Computed values

Formula	Symmetry	Case	Method	Remark	Interatomic distance of the most elongated Nb-N neighbor pair at 0% strain in tension [angstrom]	Interatomic distance of the most elongated Nb-N neighbor pair at 1% strain in tension [angstrom]	Interatomic distance of the most elongated Nb-N neighbor pair at 2.5% strain in tension [angstrom]	Interatomic distance of the most elongated Nb-N neighbor pair at 5% strain in tension [angstrom]	Interatomic distance of the most elongated Nb-N neighbor pair at 7.5% strain in tension [angstrom]	Interatomic distance of the most elongated Nb-N neighbor pair at 10% strain in tension [angstrom]
cubic niobium mononitride (NbN)	No. 225	stretched along [100] with all other stress components relaxed to a constant 2 GPa hydrostatic tension, stress and strain in excess of their hydrostatic values	DFT-r2SCAN	in r2SCAN the structure is unstable, or nearly so, even before it's strained	2.210	2.232	2.265	2.321	2.376	2.431